Calculated properties

Compound, Symmetry, System, Theory, Remark, Result
(100)-oriented tetragonal Cu4CaP3 surface, "P4/mmm, No. 123", "outermost layer Cu2P2, subsurface CaCu2P", DFT-r2SCAN, -, work function φ 4.87 eV
Lu1.5Ho0.5Ge2O7, "P41212, No. 92", chemically disordered alloy, DFT-r2SCAN, -, ΔHf -2.83 eV atom⁻¹
(100)-oriented orthorhombic InEu2 surface, "Pnma, No. 62", "outermost layer Eu, subsurface In", DFT-r2SCAN, -, work function φ 2.75 eV
rhombohedral Ta4Ag2O11, "R-3c, No. 167", O_i, r²SCAN with HSE06 band edges, further charges may be stable, no. of unpaired electrons for defect charge +2 0.00; no. of unpaired electrons for defect charge +1 1; no. of unpaired electrons for defect charge 0 0.00; no. of unpaired electrons for defect charge -2 0.00
(101)-oriented orthorhombic LiO2 surface, -, "outermost layer O, subsurface Li, from the bulk band edges", DFT-r2SCAN, -, E_vac − E_VBM 4.87 eV
tetragonal Sn2HgMgAs4, "I-4, No. 82", "Mg_Sn, 2d (0, 0.5, 0.75), growth limit minimizing the defect's ΔHf", r²SCAN+rVV10 with HSE06 band edges, further charges may be stable, E_form (EF at midgap) 1.80 eV
Si3N4, -, "Fe migration by the interstitial mechanism, β-phase, charge 0, unpaired electrons: 2", DFT-HSE06, this method missed its lab check, activation energy for migration along [0 0 1] 0.40 eV
cubic Al3GaSb4, "P-43m, No. 215", Va_Al, r²SCAN+rVV10 with HSE06 band edges, -, "ZPL energy for hole capture by the -2 charge state 0.57 eV; relaxation energy for hole capture in charge state -2 0.09 eV; average phonon energy for hole capture in charge state -2 20 meV; Huang–Rhys factor S (lower bound, hole capture, q = -2) 4.6; classical barrier for nonradiative hole capture in charge state -2 0.62 eV; emission maximum assuming radiative hole capture by a center of charge -2 0.48 eV"